Calculated properties

Compound	Symmetry	System	Theory	Remark	Result
interstitial Mn atom in organosilicate glass (SiCOH) with a single methyl group per Si	-	mean of per-cell minimum-energy sites	PBEsol on r2SCAN geometries	not checked against measurements; the glass is a bond-switching model	transition level above valence band (+2/0) 2.39 eV
OH on S's site in free-standing monolayer SnS (puckered)	-	-	r2SCAN+rVV10	one charge is never the lowest in HSE06 (negative U); such values missed their lab check	transition level above valence band (+1/0) 1.27 eV; transition level below conduction band (+1/0) 0.60 eV; transition level relative to the vacuum level (+1/0) -3.68 eV; transition level above valence band (0/-1) 1.11 eV; transition level below conduction band (0/-1) 0.76 eV; transition level relative to the vacuum level (0/-1) -3.84 eV
α-quartz GeO2	-	Au-on-Ge substitution (Au_Ge)	G₀W₀@r2SCAN + r2SCAN relaxation energies	spin-orbit coupling matters here, and is left out; less sure for a partly filled d or f shell; a charge may not be stable; the host's gap may be too narrow; not converged with the cell's size; not checked against measurements	transition level above valence band (+1/0) 2.04 eV
cubic Dy2O3	-	Dy-site Ru, on the 8a site with 6 O neighbours at a mean 2.28 Å	r2SCAN with HSE06 band edges	not converged with the cell's size; less sure for a partly filled d or f shell; a charge may not be stable; the carriers may be the host's own; the host's gap may be too narrow	transition level above valence band (+3/+2) 0.26 eV; transition level below conduction band (+3/+2) 5.19 eV
ordered Hf0.5Zr0.5O2	Pc	Ta–H complex (Ta_Hf–H_i), N↑ − N↓ equivalent to 1 μB at q = -1 and 0 μB at q = -2, higher-lying local minimum at q = -1	HISS	this method missed its lab check	transition level above valence band (-1/-2) 5.51 eV; transition level below conduction band (-1/-2) 0.98 eV
ferroelectric orthorhombic HfO2	-	S-on-O substitution (S_O), substitutional site 4a, first coordination shell 3 × Hf and 1 × O, average site-to-neighbour distance 2.21 Å	r2SCAN with HSE06 band edges	an unsure finite-size correction; the host's gap may be too narrow	transition level above valence band (+6/+2) 1.30 eV; transition level below conduction band (+6/+2) 4.78 eV
luzonite Ga3AlAs4	P-43m	Mg on Ga's site, an ordered alloy	r2SCAN with HSE06 band edges + a hydrogenic model with r2SCAN's band mass	this method missed its lab check	transition level above valence band (0/-1) 0.04 eV; transition level below conduction band (0/-1) 1.63 eV
tetragonal PbTiO3	P4mm	Nb on Pb's site	DD-RSH-CAM	less sure for a partly filled d or f shell	transition level above valence band (+3/+2) 1.87 eV; transition level below conduction band (+3/+2) 1.99 eV; transition level above valence band (+2/+1) 2.62 eV; transition level below conduction band (+2/+1) 1.24 eV
2H-MoSe2	P6_3/mmc	Ag-on-Mo substitution (Ag_Mo)	r2SCAN+rVV10 with HSE06 band edges	less sure for a partly filled d or f shell; a charge may not be stable	transition level above valence band (-1/-2) 1.10 eV; transition level below conduction band (-1/-2) 0.29 eV
monoclinic ZrO2	P21/c	interstitial Ta	r2SCAN with HSE06 band edges	a lower state may be missing; spin-orbit coupling matters here, and is left out; less sure for a partly filled d or f shell; the host's gap may be too narrow	transition level above valence band (0/-1) 4.62 eV; transition level below conduction band (0/-1) 0.59 eV
MgO	-	Ag-on-Mg substitution (Ag_Mg), M_tot = 2 μ_B at q = +1, M_tot = 1 μ_B at q = 0	HISS	this method missed its lab check	transition level above valence band (+1/0) 2.02 eV; transition level below conduction band (+1/0) 5.79 eV
ordered Ga0.5Al0.5Sb	P-4m2	Re-on-Al substitution (Re_Al), chemically ordered alloy	G₀W₀@r2SCAN + r2SCAN+rVV10 relaxation energies	spin-orbit coupling matters here, and is left out; less sure for a partly filled d or f shell; not converged with the cell's size; not checked against measurements	transition level above valence band (+1/0) 0.23 eV
cubic Y2O3	Ia-3	Cu-on-Y substitution (Cu_Y), 6-fold O-coordinated Y site, mean distance 2.28 Å, total magnetic moment 2 μB for q = 0 and 1 μB for q = -1, metastable configuration for q = 0	HISS	this method missed its lab check	transition level above valence band (0/-1) 1.76 eV; transition level below conduction band (0/-1) 4.66 eV
ZnO	-	Ag–Li complex (Ag_Zn–Li_Zn), ground-state configuration in each charge state	DD-r2SCAN	the pair may not be bound; not checked against measurements	transition level above valence band (-1/-2) 2.16 eV; pressure coefficient of the transition level's height above the valence band (-1/-2) 8 meV/GPa; pressure coefficient of the transition level's depth below the conduction band (-1/-2) 7 meV/GPa
InP	-	Na-on-In substitution (Na_In), M_tot = 0 μ_B at q = 0, M_tot = 1 μ_B at q = -1	DD-r2SCAN	the spin is unsure	transition level above valence band (0/-1) 0.16 eV; transition level below conduction band (0/-1) 1.32 eV
WO3	P2_1/c	Be-on-W substitution (Be_W)	HSE06	a charge may not be stable; the carriers may be the host's own; the host's gap is unsure	transition level above valence band (+2/+1) 0.21 eV; transition level below conduction band (+2/+1) 2.96 eV